r2SCAN ΔSCF predicts that the nearest metal to an H on metal at an O vacancy holding one H (charge +1) in non-crystalline In-Zn oxide of metal composition In:Zn = 1:2 (remark: not checked against measurements; a learned potential made the glass; without the cell's charged background, about 0.2 eV higher per unit of positive charge; some sites include a lasting rearrangement of the glass) has a Zn 2p BE shift vs. the defect-free film's Zn mean (average of 18 Zn sites) of 0.36 eV, a min. ΔBE(Zn 2p) (18 Zn sites, vs. mean Zn BE of the defect-free film) of 0.00 eV and a Zn 2p chemical shift with respect to the average Zn 2p binding energy in the defect-free film, highest of 18 sites where that atom is zinc of 0.71 eV.